Computed values

When Ti3SnN2 in P63/mmc is calculated with DFT (r2SCAN), the ε″ (interband, 0.5 eV) is 72, the ε″ (interband, 0.75 eV) is 68, the ε″ (interband, 1 eV) is 44, the ε″ (interband, 1.25 eV) is 54, the ε″ (interband, 1.5 eV) is 30 and the ε″ (interband, 2 eV) is 21.

When RuTa3W2 in P4/mmm, No. 123 is calculated with DFT (r2SCAN), the total DOS at the Fermi energy calculated with SOC is 0.45 per eV per atom and the E_coh with spin-orbit coupling is 7.57 eV atom⁻¹.